Within hybrid DFT (HSE06), a vacancy of C next to a vacancy of Si in 4H-SiC (P63mc) (4H polytype, charge +1, spin 3/2, on the hexagonal site of C and the hexagonal site of Si, about C3v symmetry) (remark: a state with opposed spins is lower; not HSE06's ground state) is found to have a total net spin on carbon atoms of 2.81 electrons and a total net spin on silicon atoms of 0.19 electrons.